rev-vdW-DF2 run on bare ZrN(100), ordered monolayer of the thiol C18H38S (R-SH → RS* + ½ H2, R = octadecyl), 3.82 molecules per nm², 2 per cell (remark: this kind of calculation missed its lab check; such tilts were far too large) finished: avg. tail tilt vs. surface normal = 49 degrees
rev-vdW-DF2 run on bare tetragonal SrTiO3(001), TiO2-ended, ordered monolayer of the sulfonic acid C6H6O3S (R-SO3H → RSO3* + H*, R = phenyl, H* on a surface anion), 2.2 molecules per nm², 2 per cell (remark: this kind of calculation missed its lab check; such tilts were far too large) finished: avg. tail tilt vs. surface normal = 73 degrees
rev-vdW-DF2 run on unpassivated (101̄0) face of wurtzite ZnO, ordered monolayer of the carboxylic acid C12H22O2 (R-COOH → RCOO* + H*, R = undec-10-enyl, H* on a surface anion), 3.98 molecules per nm², 2 per cell (remark: this kind of calculation missed its lab check; such tilts were far too large) finished: avg. tail tilt vs. surface normal = 47.5 degrees
rev-vdW-DF2 run on hydroxylated rutile SnO2(110), with 4.7 terminal OH and 4.7 bridging OH per nm², ordered monolayer of the silanetriol C4H12O3Si (O-H* + R-Si(OH)3 → O-Si(OH)2R* + H2O, R = butyl), 3.11 molecules per nm², 2 per cell (remark: this kind of calculation missed its lab check; sensitive to the slab's thickness; such tilts were far too large; the silanes aren't cross-linked; includes a rearrangement of the surface) finished: avg. tail tilt vs. surface normal = 61.5 degrees